Crystal, Symmetry, Functional, Remark, Result
FeCuIBr3, "P1, no. 1", r2SCAN+U+rVV10, -, "electrons per atom (filled shells, Br 4p) 5.5; band centre from the valence band top (filled shells, Br 4p) -2.95 eV"
K2MgMnF6, Fm-3m, HSE, -, theoretical band gap 5.72 eV
Ta2Se9, "P-1, no. 2", r2SCAN+rVV10, -, bulk over shear modulus 1.79; longitudinal sound speed 2.48 km/s; transverse sound speed 1.40 km/s; mean sound speed 1.56 km/s; Debye temperature 157 K; minimum lattice thermal conductivity 0.34 W/(m K)
C10H8Dy2N4O14S, C2/c, r2SCAN+rVV10, -, nearest neighbours (O–H) 0.98 Å; nearest neighbours (N–H) 1.02 Å; nearest neighbours (C–H) 1.08 Å; nearest neighbours (C–O) 1.25 Å; nearest neighbours (C–N) 1.32 Å; nearest neighbours (O–S) 1.48 Å
Eu2BN2I, "R-3m, no. 166", r2SCAN shifted to the HSE06 gap, -, refractive index at long wavelengths 2.21; electronic permittivity 4.89; refractive index at 589 nm 2.50; birefringence at long wavelengths 0.097; birefringence at 589 nm 0.201; onset of direct absorption at 1 per μm 2.19 eV
UK2S3, "C2/m, no. 12", r2SCAN+rVV10, -, shear modulus 22.9 GPa; Young's modulus 57.6 GPa; Poisson ratio 0.26; density 4.19 g/cm³; hydrostatic bulk modulus 38.9 GPa; universal anisotropy index 0.60
MgLa14Ca, "P4/mmm, no. 123", r²SCAN, -, elastic constant (C11) 48.9 GPa; elastic constant (C12) 1.1 GPa; elastic constant (C13) 14.2 GPa; elastic constant (C33) 36.0 GPa; elastic constant (C44) 23.2 GPa; elastic constant (C66) 10.2 GPa
PdSb2O6, "P42/mnm, no. 136", r²SCAN, -, shear modulus 81.8 GPa; Young's modulus 215 GPa; Poisson ratio 0.32; density 6.89 g/cm³; hydrostatic bulk modulus 193 GPa; universal anisotropy index 1.9
PtPd3Fe4, "Pmma, no. 51", r²SCAN, -, energy of formation -0.16 eV per atom
Pu2NpK2S6, "C2/m, no. 12", r2SCAN+rVV10, -, nearest neighbours (Np–S) 2.71 Å; nearest neighbours (Pu–S) 2.79 Å; nearest neighbours (K–S) 3.21 Å
Ba2GeO4, "P21/m, no. 11", r²SCAN, -, field gradient Vzz (Ge) -1.11 ×10²¹ V/m²; field gradient's asymmetry (Ge) 0.59; quadrupole coupling size (Ge) 5.24 MHz; highest NQR line (Ge) 0.849 MHz
Rh5Te8, "P-3m1, no. 164", r²SCAN, -, mean Bader charge (Rh) -0.17 e; mean Bader charge (Te) 0.11 e
CoAgZn6, P4/mmm, r²SCAN, -, volume 13.8 Å³ per atom
Sn3InAg4Ca2, "P-4m2, no. 115", r²SCAN, -, interband ε2 (3 eV) 12; interband ε2 (5 eV) 5.3
SrCaPt2Zn, Imm2, r²SCAN, -, states at the Fermi level 0.43 per eV per atom
RbSrYCl6, P-31c, r2SCAN+rVV10, -, hole mass (in the ab plane) 23 m_e; hole mass (along c) 4.4 m_e
Ti6O, "Cmmm, no. 65", r²SCAN, -, absorption of a small sphere in water (400 to 700 nm) 12 μm²/μm³; absorption of a small sphere in water (700 to 1350 nm) 4.0 μm²/μm³
LaGeS3, "Pna21, no. 33", r²SCAN, -, volume 23.0 Å³ per atom
BeCs2Br4, "Pnma, no. 62", r2SCAN+rVV10 shifted to the HSE06 gap, -, refractive index at 589 nm (along a) 1.76; refractive index at 589 nm (along b) 1.76; refractive index at 589 nm (along c) 1.75
CuTl2AsCl6, "Fm-3m, no. 225", HSE, -, theoretical least direct gap 2.74 eV; theoretical band gap with spin-orbit coupling 1.50 eV; theoretical least direct gap with spin-orbit coupling 2.72 eV
Y3Ge3Si2, "P-62m, no. 189", r²SCAN, -, interband ε2 (3 eV) 14; interband ε2 (5 eV) 9.3
AlIrNiSc, "F-43m, no. 216", r²SCAN, -, "electrons per atom (filled shells, Al 3p) 2.4; band centre from the Fermi level (filled shells, Al 3p) -3.76 eV"
NbHfGeC, "P-3m1, no. 164", r²SCAN, -, mean interband ε2 from 800 to 2500 nm 35
AuVTi2N, "P4/mmm, no. 123", r²SCAN, -, mean Bader charge (Ti) 1.52 e; mean Bader charge (V) 1.10 e; mean Bader charge (Au) -2.19 e; mean Bader charge (N) -1.95 e
InRuY, "P-62m, no. 189", r²SCAN, -, bulk modulus 108 GPa
Ca2Pd3InGe4, P-4m2, r²SCAN, -, mean Bader basin volume (Ca) 14.2 Å³; mean Bader basin volume (Pd) 22.2 Å³; mean Bader basin volume (In) 20.2 Å³; mean Bader basin volume (Ge) 20.4 Å³
Ga4Ni6Ba, "P-6m2, no. 187", r²SCAN, -, unscreened plasma energy of free electrons 3.26 eV; lowest plasmon 12.69 eV; plasmonic quality −ε1/ε2 at 633 nm 0.27; sunlight absorbed by an opaque piece 40 %; daylight through a 10 nm film 27 %; width of hyperbolic range 0.00 eV
barite-type CsClO4, -, r²SCAN, -, bulk over shear modulus 3.03; longitudinal sound speed 2.57 km/s; transverse sound speed 1.23 km/s; mean sound speed 1.38 km/s; Debye temperature 153 K; minimum lattice thermal conductivity 0.39 W/(m K)
ZnAu3Mg2Sc2, "P-4m2, no. 115", r²SCAN, -, energy of formation -0.67 eV per atom
NpDy3Rb4S8, "R-3m, no. 166", HSE, 4f levels left out, theoretical band gap 1.83 eV
Sn2Zn2Ca, "P21/m, no. 11", r²SCAN, -, permittivity at 633 nm (ε1) 7.6; permittivity at 633 nm (ε2) 25
Ga4Ba5Te4S7, "Imm2, no. 44", r2SCAN+rVV10, -, electron density of states mass 0.37 m_e; effective density of conduction states at 300 K 5.6e+18 per cm³; distance to the next conduction band 0.16 eV; hole mass 1.2 m_e; hole density of states mass 1.6 m_e; effective density of valence states at 300 K 5e+19 per cm³